## 4H-silicon carbide, magnesium-silicon pair (Mg_Si–Si_C), 4H structure, net charge +3, Cs-symmetric geometry
HSE06 at r2SCAN's lattice results
mean separation of the defect's silicon atom from 3 neighbouring carbon atoms: 1.843 Å